1. Ru-Al compound Ru4Al13 [C2/m]: optB88-vdW//rev-vdW-DF2 formation energy per atom -0.53 eV/atom
2. niobium bromide NbBr5 [Pnma]: optB88-vdW//rev-vdW-DF2 (remark: not checked against measurements) formation energy per atom (from solid Nb and Br₂ gas) -1.22 eV/atom
3. epsilon-TaN [P-62m]: optB88-vdW//rev-vdW-DF2 (remark: not checked against measurements) formation energy per atom -1.33 eV/atom; vs measured: TaN (phase not stated): formation enthalpy -252 kJ/mol (298 K)
4. Ti5P3 [Pnma]: RPBE//rev-vdW-DF2 (remark: not checked against measurements) formation energy per atom (from solid Ti and black phosphorus) -1.11 eV/atom
5. L12 Pt3Zn [Pm-3m]: rev-vdW-DF2 (remark: not checked against measurements) formation energy per atom -0.32 eV/atom
6. VCl2 [C2/m]: optB88-vdW//rev-vdW-DF2 (remark: not checked against measurements; open d shells are described poorly without a U) formation energy per atom -1.45 eV/atom; vs measured: VCl2 (CdI2 type, P-3m1): formation enthalpy -110 kcal/mol (298 K)
7. Hf-Al compound Hf3Al2 [P42/mnm]: RPBE//rev-vdW-DF2 formation energy per atom -0.33 eV/atom
8. platinum oxide Pt3O4 [Pm-3n]: rev-vdW-DF2 (remark: not checked against measurements; open d shells are described poorly without a U) formation energy per atom -0.54 eV/atom; vs measured: Pt3O4 (phase not stated): formation enthalpy -0.242 eV/atom (298 K)